Calculated properties

r2SCAN on HSE06 geometries run on 4H-silicon carbide (space group P63mc, no. 186), complex of beryllium substituting for silicon and phosphorus substituting for silicon, 4H polytype, charge 0, spin 1/2, on the hexagonal site of Si and the quasi-cubic site of Si, about C1 symmetry, nucleus: C with 1 Be at 1.81 Å and 3 Si at 1.84 to 1.86 Å, 3.2 Å from the atom with the most spin (remark: in a test radical the isotropic part was over 25% off the all-electron value) finished: A_iso(¹³C) = 15.5 MHz, anisotropic ¹³C HFC A_aniso (A∥ = A_iso + 2A_aniso) = 6.51 MHz
r2SCAN on HSE06 geometries run on C (space group Fd-3m), Be on C's site, charge 0, spin 1, about Cs symmetry, nucleus: C with 3 C at 1.50 to 1.51 Å and 1 Be at 1.74 Å, with the most spin, mean of 2 alike (remark: in a test radical the isotropic part was over 25% off the all-electron value) finished: A_iso(¹³C) = 39.9 MHz, anisotropic ¹³C HFC A_aniso (A∥ = A_iso + 2A_aniso) = 19.6 MHz